First-principles data

amorphous Fe82P13Zr5 / DFT-r2SCAN (remark: a learned potential made the glass) / harmonic heat capacity (500 K) 0.445 J/(g K) / harmonic heat capacity (600 K) 0.449 J/(g K)
amorphous Ge44As24Se32 / r²SCAN+rVV10 (remark: a learned potential made the glass) / harmonic heat capacity (100 K) 0.222 J/(g K) / harmonic heat capacity (150 K) 0.270 J/(g K) / harmonic heat capacity (200 K) 0.294 J/(g K) / harmonic heat capacity (250 K) 0.306 J/(g K) / harmonic heat capacity (300 K) 0.314 J/(g K) / harmonic heat capacity (400 K) 0.321 J/(g K)